First-principles data

- BaHfAs2O8 [C2/m, monoclinic], P = 4 GPa: DFT (r2SCAN) lowest zone-center optical phonon frequency (negative if imaginary) 43.14 1/cm, direction-averaged optical dielectric constant 3.176, long-wavelength refractive index n∞ averaged over polarisation directions 1.782
- Tl2CaGeS4 [I-42m, tetragonal]: DFT-PBEsol hole effective mass (harmonic mean over directions) 0.505 m_e
- Zr5Ta [P-62m, hexagonal]: DFT-PBEsol (remark: without LO-TO splitting) highest Γ-point phonon frequency 199 1/cm
- CaZnGe [P63/mmc], on the lattice of CaZnSi: DFT (LDA) calculated energy gap 0.00 eV
- MgHgZn3S3Te2 [Cm, monoclinic]: MACE-MPA-0+D3(BJ) (machine-learned potential) volume 24.5 Å³ per atom
- CrPt4Pd [Pmmm]: DFT-PBEsol volume 14.4 Å³ per atom
- CsCdBiCl6 [P312, trigonal]: DD-r²SCANH calculated minimum direct band gap 6.747 eV
- GeSeTe [C2/m, monoclinic]: rev-vdW-DF2 bulk modulus B 21 GPa
- Li2LaInO4 [I-42m, tetragonal]: DFT (r2SCAN) hole effective mass (harmonic mean over directions) 2.929 m_e
- CsHS [P21/m, monoclinic], (010) in-plane biaxial strain of +1%, no out-of-plane cell relaxation: hybrid DFT (HSE06) calculated energy gap 4.21 eV
- TiSn2O6 [P-31m, trigonal]: DFT (r2SCAN) ρ 6.244 g cm⁻³, average nearest-neighbor distance ⟨dNN⟩ 2.013 Å, unit-cell parameter a 5.183 Å, c 4.359 Å, mean Ti-site bond distance (CN = 6) 1.997 Å
- AlGaPSb [Cc, monoclinic]: DFT (r2SCAN) (remark: doubtful) CBM effective mass 0.42 m_e
- Li3WO3F3 [R3, rhombohedral]: Hartree-Fock bulk modulus B 64 GPa
- Al3GaP2As2 [Amm2], -1.6% uniaxial strain along [100]: r²SCAN-L calculated minimum direct band gap 1.649 eV
- GaSb [P42/mnm]: DFT-PBEsol volume 30.2 Å³ per atom
- NbRuMo2 [P4/mmm, tetragonal]: hybrid DFT (HSE06) Debye temperature from elastic constants 415.3 K
- SrCo2P2 [P3221], on the lattice of SrIr2P2: DFT-PBEsol lowest zone-center optical phonon frequency (negative if imaginary) 94.25 1/cm
- ZrMo3C4 [I4/mmm, tetragonal]: SevenNet-l3i5 (machine-learned potential) volume 11.0 Å³ per atom
- KCO2H [Cmcm]: B3PW91 calculated energy gap 6.38 eV
- CuInC4N4 [P-43m]: DFT-PBEsol (remark: doubtful: two programs disagree under PBEsol; without LO-TO splitting) highest Γ-point phonon frequency 2223 1/cm
- ZrV4Mo [F-43m, cubic]: r²SCAN+rVV10 calculated energy gap 0.00 eV
- SrPb3O4 [Pm, monoclinic]: rVV10 (remark: doubtful) hole effective mass (harmonic mean over directions) 0.673 m_e
- Pd5Ge7 [I4mm]: DFT-PBEsol volume 17.1 Å³ per atom
- CdHgSe2 [Cm, monoclinic]: revTPSS (remark: doubtful: it includes the strain energy of another functional's geometry) ΔE_mix vs. P63mc CdSe and P63mc HgSe 3.886 meV atom⁻¹
- Zr3MnO [Pm-3m, cubic], -3% uniaxial strain parallel to [110]: DFT (r2SCAN) ρ 6.569 g cm⁻³, average nearest-neighbor distance ⟨dNN⟩ 2.381 Å, smallest first-neighbour distance of oxygen 2.202 Å, longest O–X distance (X = first-shell neighbor) 2.247 Å, strain averaged over the two transverse directions 1.005 %
- Co2Si [Fm-3m, cubic], (001) in-plane biaxial strain of +2%, no out-of-plane cell relaxation: DFT (r2SCAN) average nearest-neighbor distance ⟨dNN⟩ 2.293 Å, smallest first-neighbour distance of silicon 2.293 Å, longest Si–X distance (X = first-shell neighbor) 2.293 Å
- SiGe4C [P3m1], at 4.5 GPa: DFT (LDA) (remark: without LO-TO splitting) highest Γ-point phonon frequency 673 1/cm
- lithium niobate-type ZnGeO3, +2% uniaxial strain parallel to [11-20]: DFT-PBEsol volume 9.6 Å³ per atom
- In2PdNi [P4/mmm]: PET-OMat-S (machine-learned potential) lowest zone-center optical phonon frequency (negative if imaginary) 50.95 1/cm
- InGaSe2 [P3m1, trigonal], strained +3% in shear between [11-20] and [0001]: DFT (LDA) calculated minimum direct band gap 0.311 eV
- rutile RuO2: r²SCAN-L DOS near EF (about ±0.2 eV) 0.552 states/eV per atom
- CdI2-type MnO2: RPA@PBEsol (remark: doubtful: it includes the strain energy of another functional's geometry) formation energy per atom -1.71 eV per atom [experiment: MnO2 (pyrolusite, P42/mnm): formation enthalpy -520.9 kJ/mol (298 K)]